First-principles data

Al<sub>3</sub>PN<sub>2</sub> in Cmc2<sub>1</sub>, orthorhombic | DFT (PBEsol) | longitudinal sound velocity v<sub>l</sub> (polycrystalline) 9.289 km s⁻¹ | transverse wave speed c<sub>T</sub> in a polycrystalline solid 5.153 km s⁻¹ | Debye characteristic temperature from elastic data 726.8 K